tetragonal MnCu4S5 (space group I-4, no. 82), (100) face, film 16.2 angstroms in thickness
functional: HSE06 hybrid DFT
density of states within about 0.2 eV of the Fermi level: 0.252 states/eV per atom
spin polarisation near the Fermi level: 97.03 %
largest spin moment on one atom: 3.219 μB

cubic Pd2ZnIn (space group Fm-3m, no. 225), (110) face, film 11.1 angstroms in thickness
functional: DFT (PBEsol)
remark: doubtful
density of states within about 0.2 eV of the Fermi level: 0.412 states/eV per atom

Ni3InBi (space group P-6m2), (11-20) surface, 8.5 Å film
functional: r2SCAN meta-GGA
density of states within about 0.2 eV of the Fermi level: 0.651 states/eV per atom

monoclinic PtNiGe2 (space group P2_1/m, no. 11)
functional: TASK
density of states within about 0.2 eV of the Fermi level: 0.336 states/eV per atom

cubic Ba2Sr6Au (space group Fm-3m, no. 225)
functional: DFT (PBEsol)
remark: doubtful
density of states within about 0.2 eV of the Fermi level: 1.217 states/eV per atom

tetragonal CoNiCu (space group P4/nmm, no. 129), (100) face, film 4.9 angstroms in thickness
functional: DFT (PBEsol)
density of states within about 0.2 eV of the Fermi level: 1.018 states/eV per atom
spin polarisation near the Fermi level: -62.81 %
largest spin moment on one atom: 1.881 μB

tetragonal Fe4NiAl5 (space group P4/mmm, no. 123), (110) face, film 6.1 angstroms in thickness
functional: HSE06 hybrid DFT
density of states within about 0.2 eV of the Fermi level: 0.273 states/eV per atom
largest spin moment on one atom: 2.742 μB

rhombohedral KRuO3 (space group R-3m, no. 166)
functional: TM
density of states within about 0.2 eV of the Fermi level: 0.501 states/eV per atom

monoclinic Zr2CoGe2 (space group C2/m, no. 12)
functional: DFT (PBEsol)
density of states within about 0.2 eV of the Fermi level: 0.612 states/eV per atom

tetragonal NiAu4Cu5 (space group P4/mmm, no. 123), (110) face, film 8.2 angstroms in thickness
functional: AM05
remark: doubtful
density of states within about 0.2 eV of the Fermi level: 0.413 states/eV per atom

MoGeO2 (space group R-3m), (11-20) surface, 5.6 Å film
functional: HSE06 hybrid DFT
density of states within about 0.2 eV of the Fermi level: 0.217 states/eV per atom

hexagonal La6RhSn2 (space group P-62m, no. 189), (10-10) face, film 14.7 angstroms in thickness
functional: BLYP
density of states within about 0.2 eV of the Fermi level: 1.151 states/eV per atom